clean W(110) surface, surface W atom (bonded to 10 W, and to O and C of the adsorbate; level with the adsorbate-free surface's top heavy atom; one of 2 alike) beside reacted tricarbonyl(2,3-dimethylbutadiene)ruthenium (split into C8H10O2Ru (on W) and CO (on W)), surface concentration Γ = 0.88 nm⁻²
functional: r²SCAN ΔSCF on r²SCAN+rVV10 geometries
remark: its lab check passed, but had no case like this; other products may be lower
core-level W 4f7/2 binding energy (from the Fermi level, calibrated to one measured line): 31.54 eV
core-level W 4f7/2 binding-energy shift (relative to the substrate's own line): 0.15 eV
initial-state part of the W 4f7/2 shift (relative to the substrate's own line): 0.27 eV
final-state (screening) part of the W 4f7/2 shift (relative to the substrate's own line): -0.12 eV